DFT results

With HSE, we obtain for monoclinic ZnInO(PO4) in C2/c a computed minimum direct band gap of 4.80 eV.
With r2SCAN+rVV10, we obtain for orthorhombic Rb5Li4CuMg2Zn3TeS9 in Imm2 an incompressibility of 33 GPa.
Calculations on tetragonal Ti10SiSb5 in I422 with r²SCAN yield a cell volume per atom of 17.9 Å^3/atom.
Calculations on rhombohedral Sc3Co4Sn in R-3m with GGA-PBEsol (remark: the magnetic order is undecided) yield a maximum local magnetic moment of 0.42 μ_B, a volume magnetization μ0M of 0.10 T, an unsigned degree of spin polarisation at EF of 92 % and a lowest energy among non-FM spin configurations, referenced to FM of 2 meV per magnetic atom.
Calculations on Rb2Sr2Ca5 in P-3m1 with HSE yield a computed band-gap energy of 0.00 eV.
Calculations on monoclinic TlV3O8 in P21/m with r²SCAN yield a surface energy weighted by Wulff facet area fractions of 0.25 J/m^2, a surface area fraction of the dominant form on the equilibrium crystal shape of 45 %, a flatness of the equilibrium crystal shape of 2.65, an elongation of the equilibrium crystal habit of 1.01, a particle sphericity from the Wulff construction of 0.79 and a ΔEf (5 nm particle) of -2.305 eV atom⁻¹.
With r²SCAN, we obtain for a (21-30) slab of trigonal BaSi2O5 (barium disilicate) in P3121 (remark: perhaps lowered by a distortion) a specific surface energy of 0.78 J/m^2.
With r²SCAN, we obtain for orthorhombic Sc2Te2Se in Immm a net spin moment of 0.00 μ_B/atom.
With a learned potential (on structures that it relaxed and DFT didn't), we obtain for rhombohedral Al3VO6 in R3 (ion: Cu, by: interstitial, directions: 1) a MLIP migration barrier of interstitial Cu along the lowest-energy path of 2.33 eV.
With r2SCAN+rVV10, we obtain for the (001) surface of InTh5Te4 in P2/m a specific surface energy of 1.02 J/m^2.
Calculations on monoclinic La4GeN3 in P21/m with r²SCAN yield a formation enthalpy of -1.35 eV atom⁻¹.
With r2SCAN+U, we obtain for MgTiVO4 in P4122 a net spin moment of 0.00 μ_B/atom.